Compound; Symmetry; System; Functional; Remark; Result
NbS2; -; freestanding sheet; GFN1-xTB (tight binding); without LO-TO splitting; top optical phonon 348 cm⁻¹
SnSSe; No. 186; (0001) biaxial strain, ε_∥ = +1.6%, ε_⊥ = 0; PBE+D3(BJ); without LO-TO splitting; top optical phonon 305 cm⁻¹
HfW; No. 221; -; PET-OMAD-S (machine-learned potential); without LO-TO splitting; top optical phonon 165 cm⁻¹
ScB5As6; No. 38; -; DFT-LDA; -; density of states within about 0.4 eV of the Fermi level 0.345 states/eV per atom
Pb2FeNbO6; No. 123; (001) in-plane biaxial strain of +2.4%; DFT (PBE); "not the ground state; doubtful"; density of states within about 0.2 eV of the Fermi level 0.289 states/eV per atom
H3TeCCl3; P21/c; -2% uniaxial strain along [010]; r2SCAN+D3(BJ); -; computed band gap 3.34 eV
B2 RuAl; No. 221; uniaxial [001] strain of +2.4%, laterally clamped; DFT (PBE); without LO-TO splitting; top optical phonon 297 cm⁻¹
perovskite KZnF3; -; uniaxial strain ε = -2% along [001]; HSE06@PBE; -; computed smallest direct gap 7.895 eV